Calculated properties

formula  symmetry  system  experimental value  functional  remark  result
NaAg2TlSe2  P-3m1, trigonal  -  -  PET-OMat-S (machine-learned potential)  -  bulk modulus B 31 GPa
MnRh2In  P4/mmm, tetragonal  +1% (001) biaxial strain  -  WC  -  D(E) averaged from about 0.2 eV below to about 0.2 eV above E_F 0.741 states/eV per atom; avg. Fermi velocity v_F 2.339 10⁵ m/s; electron spin polarization in an energy window around E_F 67.24 %; largest single-site spin moment (m_max) 3.671 μ_B
KBaBi  F-43m  -  -  LDA  doubtful  directionally averaged hole effective mass (harmonic mean) 0.914 m₀
In2GaS  Cmcm, orthorhombic  -  -  PBEsol  -  D(E) averaged from about 0.2 eV below to about 0.2 eV above E_F 0.380 states/eV per atom
CsMgP  P4/nmm, tetragonal  -  -  PBEsol  -  theoretical band-gap energy 1.26 eV
CeNiSi  P6_3/mmc, hexagonal  -  -  r²SCAN  doubtful: differences from other cells or methods may come from unequal k-meshes, smearings or other settings  reflectance at 589 nm 56.98 %; index of refraction at 589 nm 2.802; k (589 nm) 3.405
Co2AuCu2In  P3m1  at 16 GPa  -  r2SCAN-L  -  net magnetic moment μ 0.34 μB per atom
Sc2PtCu2  I4/mmm, tetragonal  -  -  r2SCAN+rVV10  -  volume 15.8 Å³ per atom
SrCu4Ge3  P4/mmm, tetragonal  with the lattice vectors of SrAg4Ge3  -  PBEsol+D3(BJ)  -  D(E) averaged from about 0.2 eV below to about 0.2 eV above E_F 0.470 states/eV per atom
K2Au4AsP  C2, monoclinic  C2 atomic arrangement  -  r²SCAN  doubtful: it includes the strain energy of another functional's geometry  ΔE_f -0.38 eV atom⁻¹
Sc4ZrAg  P4/mmm, tetragonal  +1.6% (001) biaxial strain  -  MACE-MPA-0 (machine-learned potential)  -  elastic strain energy 2.285 meV atom⁻¹; half-trace of the in-plane stress tensor (compression negative) 0.984 GPa
Cr4Zn2CP  P-3m1  -  -  HSE06  doubtful: it relaxed to a cell whose proportions differ from the given one's by over 8%  net magnetic moment μ 1.33 μB per atom
LuGaH4F2  I4/mmm, tetragonal  -  -  PBEsol  -  volume 14.6 Å³ per atom
Co2Ag3Ni3  Amm2  -  -  LDA  -  net magnetic moment μ 0.61 μB per atom
KNaLiNiO2  I-4m2  -  -  PBEsol  -  theoretical band-gap energy 0.00 eV
L12 FePd3  Pm-3m  -  a = 3.851 Å (cP4, L1_2 type)  r²SCAN  -  unit cell dimension a 3.864 Å; mass per unit volume 10.80 g/cc; nearest-neighbor distance averaged over all atoms 2.732 Å
Au3AgIn3Sb2  I-4m2, tetragonal  -3% (110) biaxial strain  -  HSE06  -  theoretical band-gap energy 0.00 eV
Ba4Ge2N4Br2ICl  P1  -  -  B3LYP  -  theoretical direct gap E_g,dir 4.408 eV
Ca4NiCo3  Pmm2  -  -  PBEsol  -  ΔE_f 0.14 eV atom⁻¹
Sc2MoS  R-3m  -  -  r²SCAN  -  net magnetic moment μ 0.37 μB per atom
C14H14N4O6  P-1, triclinic  P = 1.5 GPa  -  evGW@r2SCAN  -  theoretical band-gap energy 5.26 eV
Au7Co  Fm-3m, cubic  with the lattice vectors of Ir7Co  -  PBEsol  -  D(E) averaged from about 0.2 eV below to about 0.2 eV above E_F 0.765 states/eV per atom; electron spin polarization in an energy window around E_F -59.43 %; C11 475.7 GPa; C12 407.8 GPa; C44 116.7 GPa; largest single-site spin moment (m_max) 1.123 μ_B
Mg2RhAl3  R-3m  at 15 GPa  -  r2SCAN+SOC  -  volume 14.8 Å³ per atom
Sr2Cu2Cr2TeS5  Pm, monoclinic  with the lattice vectors of Ba2Cu2Cr2TeS5  -  r²SCAN  -  bulk modulus B 44 GPa